When the vacancy–Na complex (V_O–Na_Sn) in alpha-SnO in P4/nmm, No. 129 (defect charge of +1) is calculated with r2SCAN (remark: such values missed their lab check), the defect-induced change in the 1s binding energy of one oxygen atom 4.9 Å from the center of the defect (initial-state model, relative to the perfect crystal) is 0.42 eV and the defect-induced change in the 1s binding energy of one oxygen atom 6.0 Å from the center of the defect (initial-state model, relative to the perfect crystal) is 0.29 eV.